DFT results

When Sr2N [#166] (lattice fixed to that of Ba2N) is calculated with r2SCAN+D3(BJ), the average nearest-neighbor distance is 2.672 Å and the mean bond length between the Sr site and its 3 nearest neighbours is 2.672 Å. When PtCu3 [#166] (lattice fixed to that of CoCu3) is calculated with GGA-PBEsol, the average nearest-neighbor distance is 2.444 Å and the mean bond length between the Pt site and its 12 nearest neighbours is 2.547 Å. We ran GGA-PBEsol on Ru2PtNi [#123] (lattice fixed to that of Fe2PtNi) and found that its average nearest-neighbor distance is 2.568 Å and its mean bond length between the Ru site and its 12 nearest neighbours is 2.579 Å. When a two-dimensional structure of ZrNCl (-2.4% equibiaxial in-plane strain) is calculated with GGA-PBEsol, the average nearest-neighbor distance is 2.262 Å, the geometric thickness (center to center of the outermost atoms) is 5.734 Å, the smallest first-neighbour distance of nitrogen is 2.101 Å and the maximum first-shell bond length around nitrogen is 2.119 Å. We ran PBE+D3(BJ) on CuAsPCl [#156] (lattice fixed to that of CuSbPCl) and found that its average nearest-neighbor distance is 2.497 Å and its mean bond length between the As site and its 4 nearest neighbours is 2.555 Å. When Mg10TlIn [#5] (-3.6% biaxial strain in (001), no Poisson relaxation) is calculated with r²SCAN, the average nearest-neighbor distance is 3.052 Å, the smallest first-neighbour distance of indium is 3.055 Å and the maximum first-shell bond length around indium is 3.154 Å. We ran GGA-PBEsol on ordered Sn0.5Ge0.5Te [#8] (+2.25% biaxial strain in (001), no Poisson relaxation) and found that its average nearest-neighbor distance is 2.904 Å, its smallest first-neighbour distance of tellurium is 2.842 Å and its maximum first-shell bond length around tellurium is 3.310 Å. When Mn3Zn [#139] is calculated with GGA-PBEsol, the average nearest-neighbor distance is 2.540 Å, the unit cell dimension a is 3.665 Å, the c lattice constant is 7.037 Å and the mean bond length between the Zn site and its 12 nearest neighbours is 2.557 Å. When Mo2Ag2Cu [#107] (+6.75% shear deformation between [100] and [001]) is calculated with GGA-PBE, the average nearest-neighbor distance is 2.672 Å, the smallest first-neighbour distance of copper is 2.642 Å and the maximum first-shell bond length around copper is 2.887 Å. We ran r2SCAN+D3(BJ) on ordered HfSSe0.5Te0.5 [#8] (+0.75% shear deformation between [010] and [100]) (remark: doubtful: the cell may not be fully relaxed) and found that its average nearest-neighbor distance is 2.610 Å, its smallest first-neighbour distance of tellurium is 2.839 Å and its maximum first-shell bond length around tellurium is 2.861 Å. We ran GGA-PBEsol on WC-type NbN [#187] (+1.2% shear deformation between [1-100] and [11-20]) and found that its average nearest-neighbor distance is 2.211 Å, its smallest first-neighbour distance of nitrogen is 2.211 Å and its maximum first-shell bond length around nitrogen is 2.220 Å. When Ga2AlP2As [#156] (lattice fixed to that of In2AlP2As) is calculated with GGA-PBE, the average nearest-neighbor distance is 2.525 Å and the mean bond length between the Ga site and its 4 nearest neighbours is 2.559 Å.